Simulation summary

Formula & Symmetry & Functional & Remark & Energy of formation [eV per atom] \\
\hline
AlGaTi$_{2}$ & P4/mmm, No. 123 & DFT (PBEsol) & doubtful: it includes the strain energy of another functional's geometry & -0.46 \\